First-principles data

PBE0-D3(BJ)//ωB97X-D3(BJ) run on the gas-phase dissociation CF2CFCF2 → CF2=C=CF2 + F, parent molecule: pentafluoroallyl radical (remark: not checked against measurements) finished: bond dissociation energy at 0 K = 2.85 eV
ωB97M-V//ωB97X-D3(BJ) run on gas-phase dissociation Al(NEtMe)2 → Al(NEtMe) + NEtMe (remark: not checked against measurements) finished: bond dissociation energy at 0 K = 1.79 eV
CCSD(T)//ωB97X-D3(BJ) run on gas-phase dissociation In(NMe3) → In + NMe3 (remark: not checked against measurements) finished: bond dissociation energy at 0 K = 0.39 eV
B2GP-PLYP-D3(BJ)//ωB97X-D3(BJ) run on gas-phase dissociation V(NMe2)2 → V(NMe2) + NMe2 (remark: not checked against measurements) finished: bond dissociation energy at 0 K = 3.28 eV
ωB97M-V//ωB97X-D3(BJ) run on gas-phase dissociation Si(NEtMe)(OMe)2 → Si(OMe)2 + NEtMe (remark: not checked against measurements) finished: bond dissociation energy at 0 K = 1.74 eV
CCSD(T)//ωB97X-D3(BJ) run on splitting of a free SnCl2 molecule into neutral SnCl and Cl fragments (remark: not checked against measurements) finished: bond dissociation energy at 0 K = 3.90 eV
ωB97M-V//ωB97X-D3(BJ) run on the gas-phase dissociation Zn(allyl) → Zn + allyl (remark: not checked against measurements) finished: bond dissociation energy at 0 K = 0.03 eV
ωB97M-V//ωB97X-D3(BJ) run on gas-phase dissociation SiCpF2 → SiCpF + F (remark: not checked against measurements) finished: bond dissociation energy at 0 K = 4.13 eV
r2SCAN-D4//ωB97X-D3(BJ) run on bond scission in a free AuCl(CO) molecule to form AuCl and CO (remark: not checked against measurements) finished: bond dissociation energy at 0 K = 2.73 eV
PBE0-D3(BJ)//ωB97X-D3(BJ) run on splitting of a free C2H4 molecule into neutral C2H3 and H fragments, parent molecule: ethylene (remark: not checked against measurements) finished: bond dissociation energy at 0 K = 4.55 eV
B2GP-PLYP-D3(BJ)//ωB97X-D3(BJ) run on gas-phase dissociation MoCl3(OiPr) → MoCl3 + OiPr (remark: not checked against measurements) finished: bond dissociation energy at 0 K = 3.63 eV
PBE0-D3(BJ)//ωB97X-D3(BJ) run on splitting of a free WF(OH) molecule into neutral W(OH) and F fragments (remark: not checked against measurements; a ground state's spin is unsure) finished: bond dissociation energy at 0 K = 6.23 eV
ωB97M-V//ωB97X-D3(BJ) run on gas-phase dissociation SiHMe2Cl → SiMe2Cl + H (remark: not checked against measurements) finished: bond dissociation energy at 0 K = 4.01 eV
CCSD(T)//ωB97X-D3(BJ) run on gas-phase dissociation AgCp → Ag + Cp (remark: not checked against measurements) finished: bond dissociation energy at 0 K = 1.58 eV
PBE0-D3(BJ)//ωB97X-D3(BJ) run on gas-phase dissociation RuCpEt → RuCp + C2H5 (remark: not checked against measurements) finished: bond dissociation energy at 0 K = 3.04 eV
PBE0-D3(BJ)//ωB97X-D3(BJ) run on bond scission in a free FeI2(CO)3 molecule to form FeI2(CO)2 and CO (remark: not checked against measurements; a ground state's spin is unsure) finished: bond dissociation energy at 0 K = 0.44 eV